Calculated properties

At the PET-MAD-S 1.6 (machine-learned potential) level, Ra$_{3}$SrSe$_{4}$ in Cmmm, No. 65 shows a modulus of rigidity (Hill average) of 21.48 GPa, a modulus of elasticity (Hill average) of 52.79 GPa, a VRH Poisson's ratio of 0.228, a longitudinal acoustic velocity (polycrystalline average) of 3.205 km s⁻¹, a polycrystalline shear wave velocity of 1.902 km s⁻¹ and a Debye temperature (elastic) of 186.8 K. According to SevenNet-0 (machine-learned potential), Li$_{2}$GaRhO$_{4}$ in P2/m, No. 10 has a modulus of rigidity (Hill average) of 49.32 GPa, a modulus of elasticity (Hill average) of 130.5 GPa, a VRH Poisson's ratio of 0.323, a longitudinal acoustic velocity (polycrystalline average) of 5.884 km s⁻¹, a polycrystalline shear wave velocity of 3.007 km s⁻¹ and a Debye temperature (elastic) of 473.0 K. According to PET-OMAD-S (machine-learned potential), InB$_{4}$PSb$_{4}$ in I$\bar{4}$, No. 82 has a formation energy from the elements of 0.31 eV atom⁻¹. At the r²SCAN level, MgHfF$_{6}$ in Fm$\bar{3}$m, No. 225 (remark: without LO-TO splitting) shows a maximum zone-center phonon frequency (no LO-TO splitting) of 668 cm-1. According to HSE, TaMn$_{4}$Ru in F$\bar{4}$3m, No. 216 has a volume per atom of 12.0 Å³ per atom. At the r2SCAN+D3(BJ)-ATM level, CsAgBr2 in P4/nmm shows an ε(0) of 7.6. According to HSE, CdZn$_{5}$SSe$_{5}$ in Cm, No. 8 (+2.4% shear strain between [001] and [010]) has a computed E$_{g}$^dir of 2.370 eV. According to HSE, arsenopyrite-type iridium pernitride (remark: without LO-TO splitting) has a maximum zone-center phonon frequency (no LO-TO splitting) of 973 cm-1.